With PBE+SOC, we obtain for SiGe in Pmm2, #25 (under biaxial strain of +2.4% in the (001) plane, other dimensions fixed) a theoretical band gap of 0.28 eV. In the lab, Si0.5Ge0.5 (alloy, amorphous) shows an optical gap of 1.43 eV (film, hydrogenated a-Si,Ge:H, about 50 at.% Ge, magnetron sputtered, Tauc plot).
With GGA-PBE, we obtain for AlInN2 in P3m1, #156 (-1% isotropic strain within the (11-20) plane) an energy relative to the unstrained cell of 2.500 meV/atom and a mean in-plane stress, positive in tension of -3.003 GPa.
Calculations on Hf3N2 in R3m, #160 (-0.8% isotropic strain within the (10-10) plane) with GGA-PBE yield a density of states within about 0.2 eV of the Fermi level of 0.590 states/eV per atom, an energy relative to the unstrained cell of 2.433 meV/atom and a mean in-plane stress, positive in tension of -3.392 GPa.
With PET-OMat-S (machine-learned potential), we obtain for SbFeNi2O6 in R3, #146 (-1% isotropic strain within the (0001) plane) an energy relative to the unstrained cell of 2.288 meV/atom and a mean in-plane stress, positive in tension of -3.333 GPa.
Calculations on HgCdS2 in P3m1, #156 (+2% uniaxial strain parallel to [11-20]) with PET-OMat-S (machine-learned potential) yield an energy relative to the unstrained cell of 1.621 meV/atom and a uniaxial stress, positive in tension of 0.960 GPa.
Calculations on Ta2LiNaO6 in R3, #146 with MACE-MPA-0 (machine-learned potential) yield a volume of 11.7 Å³ per atom.
Calculations on In4TeSeS2 in P3m1 with PBE+D3(BJ) yield a volume of 29.0 Å³ per atom.
With vdW-DF-C09, we obtain for HfPtCl6 in P312 (at 3 GPa) a density of states within about 0.2 eV of the Fermi level of 0.810 states/eV per atom.
Calculations on Ge5SiN8 in Pm, #6 with GGA-PBEsol yield a volume of 12.2 Å³ per atom.
Calculations on CuCo4Ru in C2/m, #12 (-2.4% uniaxial strain parallel to [100]) with GGA-PBE yield a volume of 11.4 Å³ per atom.
With r²SCAN, we obtain for ε-TiH2 a density of states within about 0.2 eV of the Fermi level of 0.332 states/eV per atom.
With r²SCAN, we obtain for Ni3CoSi8 in Pmmm, #47 (+0.75% isotropic strain within the (001) plane) a theoretical band gap of 0.00 eV.
With GGA-PBE, we obtain for Ag2ClI in R-3m, #166 an energy of formation of -0.35 eV per atom.
With GGA-PBE, we obtain for CrTiN2 in P3m1, #156 (+1.5% uniaxial strain parallel to [0001]) a lattice constant a of 3.204 Å, a lattice constant c of 5.187 Å, a density of 4.604 g/cm³, a mean distance to the nearest neighbour of 1.950 Å, a shortest distance from Ti to its first shell of neighbours of 1.977 Å and a longest distance from Ti to its first shell of neighbours of 1.984 Å.
Calculations on TiVCN in R3m, #160 (-1% uniaxial strain parallel to [1-100]) with GFN1-xTB (tight binding) yield an energy relative to the unstrained cell of 0.660 meV/atom and a uniaxial stress, positive in tension of -3.105 GPa.
Calculations on BiTiBaNaO6 in F-43m, #216 (at 6 gigapascals) with r²SCAN yield a theoretical smallest direct gap of 1.562 eV.
With GGA-PBE, we obtain for GeSi5 in P3m1, #156 a theoretical band gap of 0.55 eV.
With GFN1-xTB (tight binding), we obtain for a sheet of ZrSe2 a theoretical smallest direct gap of 0.853 eV.
Calculations on MoWS4 in Pm, #6 with PBE+D3(BJ) yield a density of 6.417 g/cm³, a mean distance to the nearest neighbour of 2.409 Å, a lattice constant a of 5.686 Å, a lattice constant b of 3.187 Å, a lattice constant c of 11.65 Å and a β of the conventional cell of 90.01 °.
Calculations on Mn3PtNi2Sb3 in P3m1 (-3% biaxial strain in the (0001) plane) with PW91 yield a net moment of 1.33 μB per atom.
With PBE+D3(BJ), we obtain for HfTiSe2Te2 in Pm, #6 a density of 7.160 g/cm³, a mean distance to the nearest neighbour of 2.648 Å, a lattice constant a of 6.297 Å, a lattice constant b of 3.678 Å, a lattice constant c of 6.404 Å and a β of the conventional cell of 90.21 °.
With GGA-PBE, we obtain for Pt2TiHfS8 in C2/m, #12 (fixed HfTiSn2S8 cell) a mean electron mass of 0.49 electron masses.
With GGA-PBEsol, we obtain for PbBi2La in P4/mmm, #123 a lattice constant a of 5.093 Å, a lattice constant c of 4.608 Å, a density of 10.62 g/cm³ and a mean distance to the nearest neighbour of 3.434 Å.
With GGA-PBE, we obtain for NbTaO5 in Pm, #6 (+2% isotropic strain within the (010) plane) a lattice constant a of 3.944 Å, a lattice constant b of 3.853 Å, a lattice constant c of 6.976 Å, a density of 5.763 g/cm³, a mean distance to the nearest neighbour of 1.925 Å and a shortest distance from Nb to its first shell of neighbours of 1.885 Å.